[transition-state theory on HSE06-D3(BJ)//r²SCAN+rVV10] methyl-functionalized amorphous SiO2 (model of SiOCH) with 2.8 Si-CH3/nm² and 1.4 OH/nm², bis(ethylbenzene)molybdenum adsorbed, 1.45 nm² supercell, gas pressure 10 Pa (remark: not checked against measurements; one patch of a glass that a learned potential made; the slab may have a lower form): log10 θeq of the intact molecule at 250 °C, neglecting reactions = -5.8
[transition-state theory on r²SCAN+rVV10] non-crystalline Al2O3 with 7.2 surface OH groups per square nanometer, H2 adsorbed on a full inhibitor layer of aniline (bound by aniline + OH* → C6H6N* + H2O; 4.5 per nm²), 1.11 nm² supercell, gas pressure 10 Pa (remark: this method missed its lab check on layers' densities and losses; one patch of a glass that a learned potential made; the slab has a lower form): log10 θeq of the intact molecule at 250 °C, neglecting reactions = -9.0